additional O atom in a-Ta₅₀Si₂₀N₃₀, in one cell, at the most stable site, with nearby atoms Ta 1.98, Ta 2.08, Ta 2.18, Ta 2.33 Å away, without zero-point energy by DFT-r2SCAN (remark: not checked against measurements; the glass itself settled at a site, which makes this unsure; a learned potential made the glass) → solution energy at the most stable site (per atom, from triplet O2 gas) -3.52 eV
an extra H atom in amorphous Cu50Zr50, in one cell, at the most stable site, with nearby atoms Zr 2.04, Zr 2.08, Zr 2.11, Zr 2.11 Å away, without zero-point energy by RPBE on rescaled r2SCAN geometries (remark: the same calculation in r2SCAN missed its lab check on diffusion barriers; a learned potential made the glass) → solution energy at the most stable site (per atom, from H2 gas) -0.77 eV
additional B atom in a-Ta₂N, in one cell, at the most stable site, with nearby atoms Ta 2.30, Ta 2.33, Ta 2.36, Ta 2.43, Ta 2.44, Ta 2.47, Ta 2.49 Å away, without zero-point energy by PBEsol on rescaled r2SCAN geometries (remark: not checked against measurements; a learned potential made the glass) → solution energy at the most stable site (per atom, from α-rhombohedral B) -1.62 eV
additional O atom in a-Ta₅₀N₃₂O₁₈, mean over cells, without zero-point energy by PBEsol on rescaled r2SCAN geometries (remark: not checked against measurements; a learned potential made the glass) → solution energy at the most stable site (per atom, from triplet O2 gas) -4.15 eV
additional F atom in a-Ti₃₇Al₂₇C₃₆, in one cell, at the most stable site, with nearby atoms Al 1.82, Ti 2.12, Ti 2.16 Å away, without zero-point energy by DFT-r2SCAN (remark: not checked against measurements; a cell of the glass isn't fully settled; a learned potential made the glass) → solution energy at the most stable site (per atom, from F2 gas) -4.29 eV
an extra H atom in amorphous Ti60Ni40, mean over cells, without zero-point energy by PBEsol on rescaled r2SCAN geometries (remark: the same calculation in r2SCAN missed its lab check on diffusion barriers; a learned potential made the glass) → solution energy at the most stable site (per atom, from H2 gas) -0.89 eV
additional F atom in a-W₂N, mean over cells, without zero-point energy by PBEsol on rescaled r2SCAN geometries (remark: not checked against measurements; the glass itself settled at a site, which makes this unsure; a most stable site has a host atom moved to another place, and a lower one may have been missed; a cell of the glass isn't fully settled; a learned potential made the glass) → solution energy at the most stable site (per atom, from F2 gas) -2.80 eV
additional Cl atom in a-Ti₄₂Si₈N₅₀, mean over cells, without zero-point energy by DFT-r2SCAN (remark: not checked against measurements; a most stable site has a host atom moved to another place, and a lower one may have been missed; the glass itself settled at a site, which makes this unsure; a site's energy may be too low, if the glass itself settled; a learned potential made the glass) → solution energy at the most stable site (per atom, from Cl2 gas) -1.77 eV
an extra Cl atom in amorphous TaN, in one cell, at the most stable site, with nearby atoms Ta 2.48, Ta 2.49, Ta 2.50, N 2.71, N 2.79, N 2.81, Ta 3.02 Å away, without zero-point energy by RPBE on rescaled r2SCAN geometries (remark: not checked against measurements; a most stable site has a host atom moved to another place, and a lower one may have been missed; a learned potential made the glass) → solution energy at the most stable site (per atom, from Cl2 gas) -0.25 eV
additional Cl atom in a-Ta₂N, in one cell, at the most stable site, with nearby atoms Ta 2.51, Ta 2.56, Ta 2.67, Ta 2.68, Ta 2.78, N 2.79 Å away, without zero-point energy by PBEsol on rescaled r2SCAN geometries (remark: not checked against measurements; the glass itself settled at a site, which makes this unsure; a most stable site has a host atom moved to another place, and a lower one may have been missed; a learned potential made the glass) → solution energy at the most stable site (per atom, from Cl2 gas) -1.30 eV
an extra H atom in amorphous MoN, in one cell, at the most stable site, with nearby atoms N 1.03, N 2.16, Mo 2.34 Å away, without zero-point energy by RPBE on rescaled r2SCAN geometries (remark: not checked against measurements; a learned potential made the glass) → solution energy at the most stable site (per atom, from H2 gas) -0.20 eV
additional N atom in a-Ti₄₂Si₈N₅₀, in one cell, at the most stable site, with nearby atoms Si 1.72, Ti 2.09, Ti 2.12, Ti 2.27, Ti 2.60 Å away, without zero-point energy by PBEsol on rescaled r2SCAN geometries (remark: not checked against measurements; the glass itself settled at a site, which makes this unsure; a learned potential made the glass) → solution energy at the most stable site (per atom, from N2 gas) -2.15 eV
additional C atom in a-WSi₂, mean over cells, without zero-point energy by RPBE on rescaled r2SCAN geometries (remark: not checked against measurements; a cell of the glass isn't fully settled; a learned potential made the glass) → solution energy at the most stable site (per atom, from diamond) 0.34 eV
additional H atom in a-Ir₄₅Ta₅₅, mean over cells, without zero-point energy by PBEsol on rescaled r2SCAN geometries (remark: the same calculation in r2SCAN missed its lab check on diffusion barriers; a learned potential made the glass) → solution energy at the most stable site (per atom, from H2 gas) -0.56 eV
additional H atom in a-TiSi, mean over cells, without zero-point energy by RPBE on rescaled r2SCAN geometries (remark: not checked against measurements; a learned potential made the glass) → solution energy at the most stable site (per atom, from H2 gas) -0.31 eV
additional H atom in a-W₂N, mean over cells, without zero-point energy by DFT-r2SCAN (remark: not checked against measurements; the glass itself settled at a site, which makes this unsure; a learned potential made the glass) → solution energy at the most stable site (per atom, from H2 gas) -0.31 eV